Within PBEsol, polar orthorhombic (Pca21) Hf0.5Zr0.5O2 with Gd on 6.25% of the cation sites, Ga on 6.25% of the cation sites and compensating vacancies on 3.12% of the O sites (stress-free, one quasi-random Hf14Zr14Gd2Ga2O62 cell) (remark: not checked against measurements) is found to have a cell parameter a of 5.235 Å, a b-axis length of 5.062 Å and a lattice constant c of 5.074 Å.